First-principles data

Crystal; Space group; System; Functional; Substitution energy [eV]
HfPdTe4; P-3m1; Cl-on-Te substitution (next to 3 Pd), substitution level 1/16; rVV10; -0.57
Y3SeS2; P-3m1; Hf substituting for Y (next to 6 S), 1 in 12; GGA-PBEsol; 1.92
antiperovskite Ba3SnO; Pm-3m; S-on-O substitution, substitution level 1/8; HSE; 1.80
Mg3Nb6O11; P-3m1; Br-on-O substitution (next to 1 Mg and 3 Nb), substitution level 1/22; GGA-PBEsol; 3.73